Computed values

When W2SnHfN4O4 (Cm, #8) is calculated with PBE, the theoretical lowest direct band-gap energy E_dir is 1.865 eV.